r²SCAN run on BaY2O4 [Pnma, orthorhombic] finished: ΔH_f = -3.58 eV atom⁻¹
PBEsol run on CaNiSi2 [Cmcm], (131) surface, no spin finished: γ_surf = 1.28 J/m2
r²SCAN run on Mg8TiHg7 [I4/mmm, tetragonal], (111) face (remark: on (111), with the saddle 0.16 eV below the gas) finished: ΔE‡_diss from H2(g) (r²SCAN) = 0 eV
HSE06 run on Y3Ga3Al2O12 garnet finished: calculated bandgap = 5.74 eV